Sc4AsN3 (space group Pm-3m, no. 221) by r²SCAN-L (remark: doubtful: the cell and its end members may not have kept one structure) → alloy formation enthalpy from the Fm-3m parent compounds ScN and ScAs 498.5 meV per atom